DFT results

Q: What does DFT (r2SCAN) give for Mg2YPO6 (R3)?
A: The atomic volume is 10.2 Å3/atom.

Q: What does hybrid DFT (HSE06) give for AgRbSn2O3 (R-3m)?
A: The volumetric mass density is 5.502 g cm⁻³, the average nearest-neighbor distance is 2.300 angstrom, the a-axis length is 6.025 angstrom, the cell length c is 13.79 angstrom and the mean bond length between the Ag site and its 6 nearest neighbours is 2.882 angstrom.

Q: What does DFT-PBEsol give for WPtNi4Si6 (P4mm)?
A: The atomic volume is 12.4 Å3/atom.

Q: What does DFT (r2SCAN) give for BaSrCaPbSe4 (P1)?
A: The calculated band gap Eg is 2.43 eV.

Q: What does DFT (r2SCAN) give for ordered Cd0.75Hg0.25S0.5Se0.5 (R3m) (-0.8% equibiaxial strain in (11-20))?
A: The strain energy per atom is 1.025 meV/atom and the mean in-plane stress σ∥ (positive = tensile) is -0.636 GPa.

Task: estimate the AM05 result for FeAg3F7 (Cmmm) (+3.6% shear deformation between [100] and [001]).
Answer: density of states within about 0.4 eV of the Fermi energy 0.560 states/eV per atom, DOS spin polarization near EF 32.07 % and maximum spin magnetic moment on a single atom 3.996 μB

Q: What does DFT (LDA) give for BaCu4As2 (R-3m) (-1.6% equibiaxial strain in (0001))?
A: The calculated band gap Eg is 0.00 eV.

Q: What does hybrid DFT (HSE06) give for TaMnSe5 (P2_1/m) (-0.75% [010] uniaxial strain) (remark: not the ground state)?
A: The density of states within about 0.4 eV of the Fermi energy is 0.172 states/eV per atom, the DOS spin polarization near EF is 61.13 % and the maximum spin magnetic moment on a single atom is 4.056 μB.